{"formula": "YbAuIn2", "sg": "Cmcm", "case": "(001) surface, 15.0 Å film", "xc": "DFT-PBEsol", "E_vac − E_F [eV]": 4.05}
{"formula": "Ge₅Si", "sg": "#157", "case": "aluminum atom occupying a silicon lattice site (Al_Si), 1 in 6", "xc": "rev-vdW-DF2", "remark": "doubtful", "substitutional energy [eV]": -0.11}
{"formula": "β-Y₂Si₂O₇", "sg": "#12", "case": "vanadium atom occupying a silicon lattice site, 1 in 6", "xc": "DD-r²SCANH", "computed largest energy gap near the Fermi level [eV]": 5.290, "computed energy of the lowest unoccupied state relative to the highest occupied state [eV]": 5.290, "total magnetic moment per cell [μB]": 1, "maximum local spin moment [μB]": 0.804}
{"formula": "ordered InP₀.₂₅As₀.₅Sb₀.₂₅", "sg": "#121", "xc": "SevenNet-l3i5 (machine-learned potential)", "V/N [Å³/atom]": 30.3}